DFT results

## KGa₂Cl₇ (Pna2₁)
r2SCAN+rVV10 results
hole mass (along b): 16 m_e
hole mass (along c): 18 m_e
hole mass (along a): 28 m_e

## Sc₄GaPSe₂ (P2/m)
r²SCAN results
remark: metallic, and in good metals electrons carry most of the heat
bulk over shear modulus: 1.61
longitudinal sound speed: 5.82 km/s
transverse sound speed: 3.39 km/s
mean sound speed: 3.76 km/s
Debye temperature: 411 K
minimum lattice thermal conductivity: 0.94 W/(m K)

## AuAsO₂ (C2)
r2SCAN+rVV10 results
elastic constant (C11): 156 GPa
elastic constant (C12): 42.4 GPa
elastic constant (C13): 34.7 GPa
elastic constant (C22): 44.4 GPa
elastic constant (C23): 24.6 GPa
elastic constant (C33): 50.2 GPa

## BiCO₃ (R-3m)
r2SCAN shifted to the HSE06 gap + SOC results
refractive index at long wavelengths: 2.40
electronic permittivity: 5.76
refractive index at 589 nm: 2.76
birefringence at long wavelengths: 0.232
birefringence at 589 nm: 0.716
onset of direct absorption at 1 per μm: 2.25 eV

## LaMg2 (P6/mmm)
r²SCAN results
electrons per atom (filled shells, La 5d): 3.0
band centre from the Fermi level (filled shells, La 5d): -1.30 eV
electrons per atom (filled shells, La 4f): 0.1
band centre from the Fermi level (filled shells, La 4f): -0.61 eV

## Ba5Fe3W2O15 (C2/m)
r2SCAN+U results
electrons per atom (filled shells, Ba 5p): 5.9
band centre from the valence band top (filled shells, Ba 5p): -11.88 eV
electrons per atom (filled shells, Fe 3d): 5.8
band centre from the valence band top (filled shells, Fe 3d): -5.69 eV
electrons per atom (filled shells, W 5d): 3.0
band centre from the valence band top (filled shells, W 5d): -5.73 eV

## C₁₄H₁₆O₃S (P-1)
r2SCAN+rVV10 shifted to the HSE06 gap results
refractive index at 589 nm (at 48° from a): 1.59
refractive index at 589 nm (at 47° from c): 1.80
refractive index at 589 nm (at 42° from a): 1.91

## TaNb2As (I-4)
r²SCAN results
interband ε2 (0.5 eV): 88
interband ε2 (0.75 eV): 66
interband ε2 (1 eV): 52
interband ε2 (1.25 eV): 38
interband ε2 (1.5 eV): 35
interband ε2 (2 eV): 25

## AcCoNbO6 (C2)
r2SCAN+U results
electron density of states mass: 14 m_e
effective density of conduction states at 300 K: 1.4e+21 per cm³
distance to the next conduction band of its spin: 0.10 eV
hole mass: 4.0 m_e
hole density of states mass: 4.2 m_e
effective density of valence states at 300 K: 2.2e+20 per cm³

## SrCa2Si3O9 (P-1)
r²SCAN results
calculated least direct gap: 5.43 eV

## Y₂CuAl (P4/mmm)
r²SCAN results
nearest neighbours (Y–Cu): 3.01 Å
nearest neighbours (Y–Al): 3.14 Å

## Ba2Au7Ga (P-4m2)
r²SCAN results
mean Bader basin volume (Ba): 26.2 Å³
mean Bader basin volume (Au): 24.6 Å³
mean Bader basin volume (Ga): 18.5 Å³

## Cu2InAlSe4 (I-42m)
r2SCAN + SOC results
valence split off energy: 0.10 eV
valence spin splitting: 0.00 meV
valence spin splitting coefficient α: 0.14 eV Å
conduction spin splitting: 0.00 meV
conduction spin splitting coefficient α: 0.24 eV Å

## CrRh₅P (P4/mmm)
r²SCAN results
energy of formation: -0.37 eV/atom

## ZnGa₂Sn (Cmcm)
r²SCAN results
resistivity times mean free path along worst axis: 12.5 ×10⁻¹⁶ Ω m²

## NaCoNp₂O₈ (Cmmm)
r²SCAN results
electron density of states mass: 6.1 m_e
effective density of conduction states at 300 K: 3.7e+20 per cm³
distance to the next conduction band of its spin: 0.08 eV
distance to the conduction bottom of the other spin: 0.62 eV
hole mass: 19 m_e
hole density of states mass: 12 m_e

## Zr₆AgAl (I4/mmm)
r²SCAN results
states at the Fermi level: 1.14 per eV per atom

## Pt₅In₃ (Cmmm)
r²SCAN results
mean Bader charge (Pt): -0.59 e
mean Bader charge (In): 0.99 e

## Ni₇Ge (Fm-3m)
r²SCAN results
volume: 10.8 Å³/atom

## TaSeO5 (P1)
r²SCAN results
energy above hull: 88 meV/atom
cohesive energy: 5.33 eV/atom
density: 5.21 g/cm³
formation energy with spin-orbit coupling: -1.800 eV/atom

## La₃IrSb (Pnma), 121Sb Mössbauer spectrum
r2SCAN+rVV10 results
isomer shift against InSb (Sb): 1.33 mm/s
quadrupole coupling (Sb): 0.93 mm/s
field gradient Vzz (Sb): -2.12 ×10²¹ V/m²
field gradient's asymmetry (Sb): 0.01

## C₂₆H₃₇ClO₆SSi (P1)
r2SCAN+rVV10 results
electrons per atom (filled shells, O 2p): 4.6
band centre from the valence band top (filled shells, O 2p): -4.02 eV
electrons per atom (filled shells, S 3p): 1.7
band centre from the valence band top (filled shells, S 3p): -7.46 eV
electrons per atom (filled shells, Cl 3p): 5.0
band centre from the valence band top (filled shells, Cl 3p): -3.60 eV

## K₂PdHgH₆ (Fm-3m)
r²SCAN results
electron density of states mass: 4.7 m_e
effective density of conduction states at 300 K: 2.6e+20 per cm³
distance to the next conduction band: 0.00 eV
hole mass: 0.16 m_e
hole density of states mass: 0.49 m_e
effective density of valence states at 300 K: 8.7e+18 per cm³

## NiRhPt2 (P4/mmm)
r²SCAN results
interband ε2 (3 eV): 14
interband ε2 (5 eV): 5.1